Calculated properties

Task: estimate the r²SCAN result for Y2MgGe2 (P4/mbm, tetragonal).
Answer: real part of the relative permittivity at 633 nm 13 and imaginary part of the dielectric constant at a wavelength of 633 nm 18

Q: What does r²SCAN give for La5Zn2Sn5 (C2/m, monoclinic)?
A: The CIELAB lightness L* is 75, the CIELAB red-green coordinate a* is 2, the CIELAB b* (+ yellow, − blue) is 2 and the metric chroma C*_ab is 3.

Task: estimate the r²SCAN result for Ca5Hg3 (I4/mcm, tetragonal).
Answer: interband ε_2 at 3 eV 1.6 and interband ε_2 at 5 eV 5.1

Q: What does r2SCAN+rVV10 give for C10H8N12O2Zn2 (C2/c, monoclinic)?
A: The number of 3d electrons per zinc atom in filled states is 9.9, the occupied Zn 3d band center relative to the valence band maximum is -5.49 eV, the number of 2p electrons per carbon atom in filled states is 2.5, the occupied C 2p band center relative to the valence band maximum is -5.63 eV, the number of 2p electrons per oxygen atom in filled states is 4.9 and the occupied O 2p band center relative to the valence band maximum is -3.92 eV.

Q: What does r²SCAN give for La2Pt4B (P21/m, monoclinic)?
A: The average La Bader charge is 1.70 e, the average Pt Bader charge is -0.96 e and the average B Bader charge is 0.43 e.

Q: What does r²SCAN give for BaHfZn4 (P6/mmm, hexagonal)?
A: The electric field gradient V_zz at Ba is -19.2 ×10²¹ V/m², the asymmetry parameter of the electric field gradient at Ba is 0.00, the magnitude of e²qQ/h at the Ba site is 110 MHz, the highest Ba NQR frequency is 54.9 MHz, the electric field gradient V_zz at Hf is 1.44 ×10²¹ V/m² and the asymmetry parameter of the electric field gradient at Hf is 0.00.

Q: What does r²SCAN give for Ba3Ga2Al4 (C2/m)?
A: The real part of the relative permittivity at 633 nm is 5.2 and the imaginary part of the dielectric constant at a wavelength of 633 nm is 16.

Task: estimate the r²SCAN result for Zr4PtAu3 (Cm).
Answer: mean Zr Bader volume 14.3 Å^3, mean Pt Bader volume 26.1 Å^3 and mean Au Bader volume 25.8 Å^3

Q: What does r²SCAN give for BaGaSn (P-6m2)?
A: The D(E_F) with spin-orbit interaction is 0.44 per eV per atom.

Task: estimate the r²SCAN result for Ni6Rh5Cu (Cmmm, orthorhombic).
Answer: closest Ni–Cu contact distance 2.56 Å and closest Ni–Rh contact distance 2.56 Å

Q: What does r²SCAN give for Ta2Pd3S8 (Pbam)?
A: The mean Pd Bader volume is 16.5 Å^3, the mean Ta Bader volume is 11.7 Å^3 and the mean S Bader volume is 24.7 Å^3.

Task: estimate the r2SCAN+rVV10 result for C10H10O6 (C2/c, monoclinic).
Answer: average electron effective mass 7.40 mₑ